Simulation summary

C7H10O5 (P2_1), at 1.5 gigapascals | HSE06+D3(BJ) | effective mass of electrons 3.41 mₑ